First-principles data

Task: estimate the optB88-vdW result for intermetallic Ca2Pt2GaSn3 [Cm] (1.5 GPa).
Answer: computed energy band gap 0.00 eV

Task: estimate the HLE17 result for ruthenium oxide (RuO4) [C2/c] (1.5 GPa).
Answer: median photon energy hν for optical transitions 3.949 eV